Calculated properties

Within r²SCAN, CoAl5 (I4/mcm) is found to have a mean Bader charge on cobalt atoms of -4.52 e and a mean Bader charge on aluminum atoms of 0.90 e.

Within r²SCAN, Sc2MgCrC (P4/mmm) is found to have a bare Drude plasma energy of 2.31 eV, a lowest volume plasmon energy Ep of 13.99 eV, an absorptance averaged over the solar spectrum in the opaque limit of 51 %, a luminous transmittance of a 10 nm thick film of 26 %, a width of the photon-energy range with hyperbolic dispersion of 0.00 eV and an average imaginary part of the interband relative permittivity (800–2500 nm) of 22.